Task: estimate the DFT (r2SCAN) result for monoclinic Mo₅W [C2/m].
Answer: states at Fermi level with spin-orbit coupling 0.53 per eV per atom

Task: estimate the r2SCAN+rVV10 result for monoclinic Ac₂Li₃Se₆Y [C2/m].
Answer: mean Bader charge (Li) 0.90 e, mean Bader charge (Y) 1.97 e, mean Bader charge (Ac) 1.98 e and mean Bader charge (Se) -1.44 e

Q: What does DFT (r2SCAN) give for cubic Ca₄Rh₇Sn₆ [Im3̄m]?
A: The states at the Fermi level per eV per atom of its element (Ca 3d) is 0.18, the states at the Fermi level per eV per atom of its element (Rh 4d) is 0.31, the states at the Fermi level per eV per atom of its element (Sn 5s) is 0.018 and the states at the Fermi level per eV per atom of its element (Sn 5p) is 0.38.

Task: estimate the DFT (r2SCAN) result for Sc3Co2Al [P4/mmm].
Answer: unscreened plasma energy of free electrons 3.38 eV, least unscreened plasma energy over polarisations 0.64 eV, lowest plasmon 13.99 eV, sunlight absorbed by an opaque piece 48 %, daylight through a 10 nm film 24 % and width of hyperbolic range 0.03 eV

Q: What does r2SCAN+rVV10 give for KGaAl2Br8 [R-3]?
A: The electron density of states mass is 0.54 m_e, the effective density of conduction states at 300 K is 1e+19 per cm³, the distance to the next conduction band is 0.49 eV, the hole mass is 3.1 m_e, the hole density of states mass is 8.1 m_e and the effective density of valence states at 300 K is 5.8e+20 per cm³.

Q: What does DFT (r2SCAN) give for trigonal As₂Cs₂O₈Zr [P3̄]?
A: The volume is 19.9 Å³/atom.

Task: estimate the r2SCAN+rVV10 result for monoclinic GeRhSe₄ [C2/m] (remark: metallic, and in good metals electrons carry most of the heat).
Answer: bulk over shear modulus 2.34, longitudinal sound speed 3.77 km/s, transverse sound speed 1.97 km/s, mean sound speed 2.20 km/s, Debye temperature 239 K and minimum lattice thermal conductivity 0.57 W/(m K)

Q: What does DFT (r2SCAN) give for monoclinic AlCu₂La₂Mg₃ [Cm]?
A: The formation energy is -0.22 eV/atom.

Task: estimate the DFT (r2SCAN) result for monoclinic AgF₆RbTl [C2].
Answer: electron mass (at 9° from [101]) 28 m_e and electron mass (along b) 33 m_e

Q: What does DFT (r2SCAN) give for cubic GaMn₃ [Fm3̄m]?
A: The absorption of a small sphere in water (400 to 700 nm) is 14 μm²/μm³ and the absorption of a small sphere in water (700 to 1350 nm) is 8.0 μm²/μm³.

Task: estimate the hybrid DFT (HSE06) result for Rb3LiCo2Br8 [P-3m1].
Answer: calculated band gap 4.06 eV

Task: estimate the hybrid DFT (HSE06) result for monoclinic AsCdFO₂ [P2₁/m].
Answer: calculated least direct gap 3.49 eV and calculated band gap with spin-orbit coupling 3.43 eV